Computed values

At the r²SCAN level, Fe1 Pd1 Pt2 (space group #123) shows a L* (CIELAB colour) of 86, a CIE a* of 1, a CIELAB b* (+ yellow, − blue) of 2 and a colour coordinate C* (CIELAB) of 2.